DFT results

Calculations on an O atom (bonded to 2 In, 1 Ga and 1 Zn; 3.87 Å from the defect) at interstitial H (charge -1; as a hydroxyl; nearest metals In at 2.4 Å, In at 2.7 Å, In at 2.8 Å, Ga at 2.9 Å and In at 3.4 Å) in non-crystalline In–Ga–Zn oxide with [In]:[Ga]:[Zn] = 10:1:1 with LAK on r²SCAN geometries (remark: such values missed their lab check; a learned potential made the glass; the structure isn't a minimum in HSE06; it may ionize in a larger cell; metals trap two of the electrons, and in HSE06 such forms are almost never as stable as charge +1; includes a lasting rearrangement of the glass) yield a ¹⁷O quadrupole coupling constant (C_Q) of -1.47 MHz. Calculations on wurtzite ZnO containing 8.33 at.% cadmium relative to total cations ((0001) film, +2% epitaxial strain, one Zn$_{44}$Cd$_{4}$O$_{48}$ SQS supercell) with DFT-LDA (remark: not checked against measurements) yield a kt2 (electromechanical coupling) of 13.1 %.